crystal	symmetry	method	result
Cu2BeSnSe4	I-4	r2SCAN	VBM-referenced center of mass of the occupied Se 4p partial DOS -3.80 eV
Rb2SrUS4	P2/m	r2SCAN+rVV10	V/N 29 Å^3/atom
Pd2BiSb	Pbcm	HSE06	computed band gap with SOC 0.00 eV
BiSnTaO6	P-31c	r2SCAN	r2SCAN gap without SOC 2.51 eV
Pd6GaBi	P4/mmm	r2SCAN	average Bader volume per Pd atom 16.1 Å^3; average Bader volume per Ga atom 12.2 Å^3; average Bader volume per Bi atom 18.3 Å^3
LiTl2LuBr6	P21/c	r2SCAN+rVV10	shortest Li–Br bond length 2.71 Å; shortest Lu–Br bond length 2.73 Å; shortest Tl–Br bond length 3.31 Å
Ag2Zn5Ga4	C2/m	r2SCAN	4d-projected local density of states at the Fermi level per eV per silver atom 0.053; 3d-projected local density of states at the Fermi level per eV per zinc atom 0.008; 4s-projected local density of states at the Fermi level per eV per gallium atom 0.11; 4p-projected local density of states at the Fermi level per eV per gallium atom 0.36
Ta4Mn5Al	P4/mmm	r2SCAN	elastic stiffness constant C11 363 GPa; elastic stiffness constant C12 113 GPa; elastic stiffness constant C13 120 GPa; elastic stiffness constant C33 276 GPa; elastic stiffness constant C44 107 GPa; elastic stiffness constant C66 101 GPa
Mn4Al11	P-1	r2SCAN	optical reflectivity R at 450 nm 52 %; optical reflectivity R at 550 nm 51 %; optical reflectivity R at 633 nm 53 %; optical reflectivity R at 650 nm 53 %
Ba2MgAs2	Ibam	r2SCAN+rVV10	DOS effective mass md* of the conduction band 0.44 m0; effective density of states in the conduction band at 300 K 7.4e+18 cm^-3; spacing of the two lowest CBs 0.13 eV; hole mass 0.45 m0; density-of-states mass md* for holes 0.48 m0; valence band effective density of states Nv at 300 K 8.4e+18 cm^-3
Cs3AlO3	P21/c	r2SCAN + SOC	valence-band spin splitting Δv 0.00 meV; valence-band linear Rashba/Dresselhaus spin-splitting coefficient 0.00 eV Å; spin splitting ΔCB 0.00 meV; k-linear conduction-band spin-splitting coefficient 0.00 eV Å
NaBi2SbO6	R3	r2SCAN shifted to the HSE06 gap	refractive index perpendicular to the c axis at 589 nm 2.28; refractive index nc at 589 nm 2.22
RhAs2	P21/c	r2SCAN	average Bader volume per Rh atom 16.1 Å^3; average Bader volume per As atom 18.1 Å^3
Y2Ir3CuSi4	P-4m2	r2SCAN	V/N 17 Å^3/atom
Pt3Ga2Sn	P21/m	r2SCAN	formation energy per atom -0.6 eV per atom
Cs2LiCuCl6	I4/mmm	r2SCAN+rVV10	mean atoms-in-molecules (AIM) charge on Cs 0.87 e; mean atoms-in-molecules (AIM) charge on Li 0.91 e; mean atoms-in-molecules (AIM) charge on Cu 1.04 e; mean atoms-in-molecules (AIM) charge on Cl -0.62 e
Hf4Ta2Zn3C3	C2/c	r2SCAN	ωp 2.99 eV; rms electron group velocity at EF 3.96 ×10⁵ m/s; ρ0λ product 22.9 ×10⁻¹⁶ Ω m²; lowest plasma frequency ωp 2.15 eV; maximum plasma frequency 3.43 eV; resistivity–mean free path product along the best axis 17.9 ×10⁻¹⁶ Ω m²
Hf2CuIn	P4/mmm	r2SCAN	Fermi-level density of states 0.61 per eV per atom
BaCF	C2/m	r2SCAN	effective electron mass at 6° to the a direction 0.60 m0; electron effective mass me* along the b direction 1.2 m0; electron effective mass in a direction tilted 6 degrees from the perpendicular to the ab plane 1.3 m0
Ni2Pt5B4	C2/m	r2SCAN	elastic stiffness constant C44 75.1 GPa; elastic stiffness constant C55 62.4 GPa; elastic stiffness constant C66 64.3 GPa; elastic stiffness constant C15 -3.8 GPa; elastic stiffness constant C25 -25.2 GPa; elastic stiffness constant C35 -87.4 GPa
NaCu3O2	Ibam	HSE06	computed Eg 2.3 eV
Hf5Ir6Zn	Immm	r2SCAN	Fermi-level density of states 0.42 per eV per atom
Ba6PtAu2O	P21/c	r2SCAN	ρλ along the worst axis 59.3 ×10⁻¹⁶ Ω m²
MgRuO4	P2/c	r2SCAN	separation of the two highest valence bands in the VBM spin channel 0.00 eV